1. Al on Ga's site near the interface of amorphous SiO2 on β-Ga2O3(-201), 2.5 Å from interface 1 on the β-Ga2O3 side: DFT-HSE06 (remark: one site in one model; includes a wider rearrangement of the stack; involves a charge at which the stack's own anions bond to each other; this method missed its lab check) thermodynamic transition level ε(+2/0) relative to the β-Ga2O3 VBM 1.14 eV
2. W on Ga's site near the interface of amorphous Al2O3 on β-Ga2O3(-201), 0.3 Å into the β-Ga2O3 from interface 1: TASK (remark: one site in one model) thermodynamic transition level ε(+3/+2) relative to the β-Ga2O3 VBM 2.01 eV, thermodynamic transition level ε(+2/+1) relative to the β-Ga2O3 VBM 3.02 eV